Computed values

formula, case, method, k_B T² d ln k_des/dT for molecular desorption at 250 °C [eV], log10 of the attempt frequency for molecular desorption in s⁻¹ at 250 °C, "log10[k_des,mol (s⁻¹)] at 150 °C", "log10[k_des,mol (s⁻¹)] at 250 °C", "log10[k_des,mol (s⁻¹)] at 350 °C", "log10[k_des,mol (s⁻¹)] at 450 °C"
bare Mo(110) surface, "benzenethiol adsorbed, 1.12 nm² cell", transition-state theory on r²SCAN+rVV10, 3.84, 19.8, -26.0, -17.2, -11.3, -7.0